Calculations on ZrHf3Al2C2 [P3m1, #156] (lattice parameters set to ZrNb3Al2C2 values) with r²SCAN yield a mean nearest-neighbour distance of 2.383 Å and an average distance from the Hf site to its 3 nearest neighbors of 2.207 Å.

Calculations on AuS2Cl [C222_1, #20] (lattice parameters set to AuS2Br values) with HSE06+D3 yield a mean nearest-neighbour distance of 2.166 Å and an average distance from the Cl site to its 2 nearest neighbors of 2.490 Å.